First-principles data

## tetragonal intermetallic NbInAl₂ [I4/mmm]
DFT (PBEsol) results
net magnetic moment μ: 0.00 μ_B/atom

## triclinic lithium zinc nitride (Li₁₃Zn₁₁N₁₂) [P1], neutral N vacancy (VN), N-rich growth conditions
DFT (PBEsol) results
formation energy E_f: 0.54 eV

## orthorhombic Hf₃GeSi₅ [Cmcm]
r2SCAN meta-GGA results
shear elastic modulus: 98 GPa
Young's modulus of elasticity: 236 GPa

## cubic yttrium gallium iridium oxide (Y₃Ga₃Ir₂O₁₂) [Ia3̄d], neutral Ga vacancy (VGa), Ga-rich growth conditions
r2SCAN meta-GGA results
formation energy E_f: 4.37 eV

## orthorhombic Tl₂Ag₇Zn₁₆Al₇Te₃₂ [Cmm2], spin polarization neglected
HSEsol results
computed E_g: 0.89 eV

## rhombohedral intermetallic Nb₅WOs₂ [R3̄m]
r2SCAN meta-GGA results
volume per atom: 16.5 Å^3/atom

## trigonal Sc₂NCl₂ [P3̄m1]
r2SCAN+rVV10 results
sliding energy barrier: 0.95 meV/Å²
sliding barrier ΔE_slide (larger value if there are two inequivalent gaps): 0.95 meV/Å²

## orthorhombic yttrium rhodium arsenide (YRh₂As) [Pnma]
RPBE results
remark: −1.01 eV and −0.96 eV on other faces
energy of oxygen adsorption with the revised Perdew–Burke–Ernzerhof (RPBE) functional: -0.76 eV

## tetragonal Be₂GeSiP₄ [I4̄2m]
HSE06 with spin-orbit coupling results
offset of the lowest direct bandgap above the fundamental bandgap (HSE06 hybrid functional with spin–orbit interaction): 0.62 eV
SOC-induced band gap narrowing (HSE06): 0.02 eV

## triclinic La₇Ni₈ScO₁₆(O₂)₈ [P1]
r2SCAN+U results
volume per atom: 12.6 Å^3/atom

## orthorhombic calcium gadolinium thorium sulfide (CaGd₂ThS₆) [Pmn2₁]
r2SCAN meta-GGA results
density: 5.70 g/cm³
signed distance to the hull of all other phases (positive above): 62 meV per atom
cohesive energy E_c: 5.68 eV/atom

## SnSO4 [Pnma]
HSE06 hybrid DFT results
formation enthalpy: -1.40 eV/atom
expt.: formation enthalpy -887 kJ/mol

## monoclinic CuAlSiTe₄ [Pc], carriers: holes
HSE06 with spin-orbit coupling where it matters, averaged at 300 K, over all directions results
average hole effective mass (HSE06): 0.41 mₑ

## rhombohedral titanium tungsten nitride (TiWN₂) [R3m], (101̄1) surface
r2SCAN meta-GGA results
E_surf: 2.10 J m⁻²

## Tb4O4(O2)Cl2 [C2/m]
HSE06 hybrid DFT results
remark: 4f levels left out
computed E_g: 5.52 eV

## LaSbN2 [Cc]
r2SCAN meta-GGA results
formation enthalpy: -0.66 eV/atom